With DFT (r2SCAN), we obtain for trinickel silicide/silicon(110), with Te segregation an interface energy of 0.75 J/m².